We ran HSE06-D3(BJ) on r²SCAN+rVV10 geometries on a bilayer of GaSe-type Ga2SeTe (Se-Ga-Ga-Te from the bottom) midway between AbbA BccB and AbbA CaaC stacking (stacking order: bottom → top, anions: uppercase) (remark: not checked against measurements) and found that its potential step ΔV (upper minus lower vacuum) is 666.3 mV.
When an O atom (bonded to 1 In and 3 Zn at 1.97 to 2.07 Å) in amorphous In-Zn oxide (In:Zn = 1:3) (defect-free, quenched sample 7) is calculated with DFT (r2SCAN) (remark: such values missed their lab check; a learned potential made the glass), the C_Q (e²qQ/h) of ¹⁷O is -3.35 MHz and the asymmetry parameter of the nuclear quadrupole interaction is 0.45.
When Pd on Hf's site in monoclinic HfO2 (P21/c) (charge -3, spin 1/2, about C1 symmetry, nucleus: O with 2 Hf at 1.94 to 2.05 Å and 1 Pd at 2.09 Å, 2.09 Å from the atom with the most spin) is calculated with PBEsol on HSE06 geometries, the isotropic hyperfine interaction with the oxygen-17 nucleus is -43.6 MHz, the ¹⁷O dipolar hyperfine coupling T (A∥ = a_iso + 2T) is -7.93 MHz, the nuclear quadrupole coupling constant of ¹⁷O is -2.01 MHz and the Voronoi atomic spin population ρ is 0.053 electrons.
When an O atom (bonded to 2 In, 1 Ga and 1 Zn; 3.14 Å from the defect) at an O vacancy (charge +2; the missing O was bonded to 2 Ga and 1 Zn; nearest metals Zn at 2.1 Å, Ga at 2.3 Å, Ga at 2.9 Å, Ga at 3.0 Å and Zn at 3.7 Å) in amorphous In-Ga-Zn-O (In:Ga:Zn = 1:2:1) is calculated with DFT (r2SCAN) (remark: such values missed their lab check; a learned potential made the glass), the C_Q (e²qQ/h) of ¹⁷O is 2.19 MHz and the asymmetry parameter of the nuclear quadrupole interaction is 0.14.
When an isolated Sb adatom at a close-packed step edge of Pt(100) is calculated with transition-state theory on PBEsol with r²SCAN+rVV10's prefactor (remark: the same calculation in r2SCAN+rVV10 missed its lab check on barriers), the single-path rate of terrace migration by hopping at 25 °C is 1.1e-08 s⁻¹, the single-path rate of terrace migration by hopping at 100 °C is 0.00014 s⁻¹, the single-path rate of terrace migration by hopping at 250 °C is 6.5 s⁻¹ and the single-path rate of terrace migration by hopping at 400 °C is 2500 s⁻¹.
We ran harmonic transition-state theory on rev-vdW-DF2 on the AlH(CH3)2Cl* → Al(CH3)2Cl* + H* step on a θ-CuAl2(101) slab with mixed Al/Cu termination (remark: this method missed its lab check on barriers; a bond is so stretched that an adsorbate may be little more than its pieces; no saddle was found on the path) and found that its log10(kf/s⁻¹) at 200 °C is 10.3, its log10(kf/s⁻¹) at 300 °C is 10.9 and its log10(kf/s⁻¹) at 400 °C is 11.3.
When the vapor-phase ligand metathesis of ZrCl4 with BBr3 giving ZrBrCl3 and BBr2Cl is calculated with transition-state theory with Eckart tunneling on CCSD(T)//ωB97X-D3(BJ) (remark: not checked against measurements; its basis overbinds saddles with such heavy atoms, so the barrier is probably too low), the log10 of the high-pressure-limit rate constant (cm³ molecule⁻¹ s⁻¹) at 100 °C is -15.9, the log10 of the high-pressure-limit rate constant (cm³ molecule⁻¹ s⁻¹) at 200 °C is -15.7, the log10 of the high-pressure-limit rate constant (cm³ molecule⁻¹ s⁻¹) at 300 °C is -15.5 and the log10 of the high-pressure-limit rate constant (cm³ molecule⁻¹ s⁻¹) at 400 °C is -15.4.
We ran DFT (r2SCAN) on a Zn atom (bonded to 4 O at 1.89 to 2.12 Å) in amorphous In-Ga-Zn-O (In:Ga:Zn = 1:3:6) (defect-free, melt-quenched sample 7) (remark: such values missed their lab check; a learned potential made the glass) and found that its C_Q(⁶⁷Zn) is -22.0 MHz and its asymmetry parameter of the nuclear quadrupole interaction is 0.04.
We ran HSE06-D3(BJ)//r²SCAN+rVV10 with a ωB97M-V cluster correction on the etch step (*Ge)Ge(OH)3 + HF(g) → *GeH + GeF(OH)3(g) (HF breaking the last Ge-Ge back bond; once the site has reacted with 2 H2O) on hydrogen-passivated Ge(100)-2×1 surface with one hydrogen atom on each dimer atom (1.28 nm² supercell) (remark: r2SCAN+rVV10 missed its lab check on barriers; may include the relief of strain in an etched pit) and found that its reverse activation barrier with respect to the adsorbed final state is 2.09 eV.
When an ordered monolayer of the alcohol C12H26O (R-OH → RO* + H*, R = dodecyl, H* on a surface anion) on unpassivated (110) face of rutile-structured TiO2 (coverage 3.49 molecules nm⁻², 2 per surface cell) is calculated with optB88-vdW on rev-vdW-DF2 geometries (remark: not checked against measurements; sensitive to the slab's thickness; protons moved, so the layer isn't quite the equation's product), the reaction energy per molecule relative to the uncoated surface and gas-phase molecules (negative = favorable) is -2.61 eV.
We ran hybrid DFT (HSE06) on As on N's site next to Mn on Ga's site in wurtzite GaN (P63mc) (charge -1, spin 5/2, about C3v symmetry, nucleus: As with 3 Ga at 2.25 Å and 1 Mn at 2.35 Å, part of the defect, 2.35 Å from the atom with the most spin) (remark: the isotropic part lacks core polarization; in a test radical the isotropic part was over 25% off the all-electron value) and found that its ⁷⁵As hyperfine principal component A1 (ordered by increasing magnitude) is 36.4 MHz, its intermediate-magnitude principal value of the ⁷⁵As hyperfine tensor is 36.4 MHz and its ⁷⁵As principal hyperfine coupling constant of largest magnitude is 39.3 MHz.
When a Ga atom (neighbours O at 1.81, 1.83 and 1.83 Å; H at 1.62 Å; nearest metal Ga at 2.93 Å; 1.62 Å from the defect) at an O vacancy holding one H (charge +1; as H on metal; the missing O was bonded to 3 Ga; nearest metals Ga at 1.6 Å, Ga at 1.9 Å, Ga at 2.3 Å, Ga at 3.2 Å and Ga at 3.6 Å) in amorphous Ga-Zn-O with Ga:Zn = 5:1 is calculated with DFT (r2SCAN) (remark: not checked against measurements; a learned potential made the glass; includes a lasting rearrangement of the glass; without the cell's charged background, about 0.2 eV higher per unit of positive charge; with the core hole its sign may differ), the initial-state Ga 1s binding energy relative to the average for gallium in the defect-free film is 0.29 eV and the initial-state contribution to the Ga 1s binding energy shift, referenced to the same atom with no defect present is 0.27 eV.
We ran ωB97X-D3(BJ) on the gas-phase abstraction Ir(acac)(cod) + CH3 → Ir(cyclo[CH2CH2CHCHCH2CHCHCH])(acac) + CH4 (acac: acetylacetonate, cod: 1,5-cyclooctadiene) and found that its ΔS‡(298 K, 1 bar) relative to separated reactants on the doublet surface is -130.7 J/(mol K) and its vibrational zero-point component of Δ‡H on the doublet PES referenced to the separated reactants is -3.4 kJ mol⁻¹.
We ran HSE06 ΔSCF on r²SCAN geometries on an O atom (of a hydroxyl; neighbours Zn at 1.97 Å (which has 4 O), Zn at 2.01 Å (4 O), Zn at 2.02 Å (4 O); H at 1.032 Å; 1.03 Å from the defect) at interstitial H (charge +1; as a hydroxyl; nearest metals Zn at 2.3 Å, Zn at 2.3 Å, Zn at 2.6 Å, Zn at 2.6 Å and Zn at 2.7 Å) in amorphous In-Zn-O with In:Zn = 1:5 (remark: a learned potential made the glass; without the cell's charged background, about 0.2 eV higher per unit of positive charge) and found that its O 1s chemical shift in binding energy, referenced to the average of all O sites in the defect-free film is 1.02 eV.
We ran ωB97X-D3(BJ) on gaseous Co(NH2)(cod) (name: amido(1,5-cyclooctadiene)cobalt) and found that its net atomic charge of cobalt in the Hirshfeld scheme is 0.21 e, its Hirshfeld charge on the NH2 ligand is -0.29 e, its summed Hirshfeld atomic charges of the 1,5-cyclooctadiene ligand is 0.08 e, its integrated spin density on the Co atom (Hirshfeld partitioning) is 2.03, its Hirshfeld spin population ρs(amido) is 0.07 and its Hirshfeld spin population on the 1,5-cyclooctadiene ligand is -0.10.
When the fluorinated (110) surface of rutile GeO2 bearing 5.6 terminal and 5.6 bridging F atoms per nm², following uptake of 7.5 HF molecules per nm² (surface unit cell of 1.07 nm²) is calculated with r²SCAN+rVV10 (remark: a rebuilt layer, which a real surface needn't reach; from a provisional projection; sensitive to the slab's thickness), the mean H-O ICOHP for added H bonded to 1 O is -9.08 eV and the mean hydrogen–oxygen bond order (ICOBI) for added hydrogen bound to 1 O is 0.72.
When a substitutional nickel impurity at the lanthanum site (NiLa) in hexagonal lanthanum oxide (P-3m1, No. 164) (charge -1, spin 1, about C3v symmetry, nucleus: Ni with 4 O at 2.00 to 2.03 Å, part of the defect and with the most spin) is calculated with hybrid DFT (HSE06) (remark: not checked against measurements), the NQCC of ⁶¹Ni is 17.7 MHz and the nuclear quadrupole coupling asymmetry η is 0.00.
We ran DFT (PBEsol) on Ag at the metal/ceramic-type coincidence boundary joining Rh(111) to the Si-terminated (111) face of 3C-SiC (1 solute per 0.75 nm², 4:3 surface unit cell match, twist angle 30°, SiC strain 0.7% and 0.7%) (remark: the same calculation in r2SCAN missed its lab check; an idealized interface, with no sites tried inside the SiC; the conductor would break within itself first; includes a transfer of charge that parted faces wouldn't have) and found that its effect of solute on work of separation, per solute atom, Rice-Wang (positive = cohesion-enhancing, negative = embrittling), SiC-side fracture surface carrying the solute is -0.86 eV.
We ran r²SCAN+rVV10 on polar orthorhombic (Pca21) ZrO2 with Ca on 6.25% of the cation sites and Mo on 6.25% of the cation sites (stress-free, one quasi-random Zr28Ca2Mo2O64 cell, uniform polarization reversal through the tetragonal structure) (remark: this method missed its lab check; probably an upper bound; real films switch at far lower fields) and found that its intrinsic coercive field from max. dE/dP along the path, forward switching is 8.7 MV/cm and its Ec (intrinsic, max. path slope, backward) is 9.7 MV/cm.
When tungsten diffusion via vacancies in OsAl (Pm-3m, No. 221) (substituting for Al, as a complex with a vacant Al site) is calculated with optB86b-vdW on r²SCAN geometries (remark: not checked against measurements; in the lowest pair an atom of Os has filled the Al vacancy and left its own site empty), the impurity–vacancy binding energy (positive if attractive) is 0.04 eV.
We ran RPBE on r²SCAN geometries on tin diffusing interstitially in molybdenum disilicide (MoSi2) (I4/mmm, No. 139) (remark: not checked against measurements) and found that its Em in the (001) plane is 2.58 eV.
We ran optB88-vdW//rev-vdW-DF2 on Al(CH3CH(CH2)CH3)Cl2* → AlCl2* + CH3CH(CH2)CH3* on RuAl(110) (mixed Al/Ru termination) (remark: this method puts whole depositions too far uphill) and found that its reaction energy with each species adsorbed separately is 0.28 eV.
When the sodium–sodium complex (NaZn–NaZn) in zinc-blende ZnS (F-43m, No. 216) (charge 0, atom: S with 1 S at 2.10 Å, 2 Zn at 2.40 Å and 1 Na at 2.61 Å, 2.1 Å from the defect) is calculated with r²SCAN ΔSCF (remark: such values missed their lab check, which had only other elements), the S 2p core-electron binding energy shift (ΔCEBE) relative to the pristine lattice is 1.05 eV, the initial-state contribution to the S 2p core-level shift relative to the perfect crystal is 0.99 eV and the core-hole screening component of the sulfur 2p XPS chemical shift vs. the defect-free crystal is 0.06 eV.
When an ordered monolayer of the aminosilane C11H19NSi (O-H* + R-SiMe2(NMe2) → O-SiMe2R* + HNMe2, R = benzyl) on hexagonal 4H-SiC(0001) with one OH per top-layer Si (coverage 2.44 molecules nm⁻², 1 per surface cell) is calculated with rev-vdW-DF2 (remark: on the hexagonally stacked one of this polytype's two terraces), the average number of bonds anchoring the adsorbate to the surface is 1 per molecule and the distance from the adsorbed molecule's Si to the surface O it is bonded to is 1.68 angstrom.